Calculated properties

Be₈SeS₇ [F4̄3m] by r2SCAN+D4 (remark: doubtful: it includes the strain energy of another functional's geometry) -> ΔE_mix vs. F4̄3m BeSe and F4̄3m BeS 8.013 meV/atom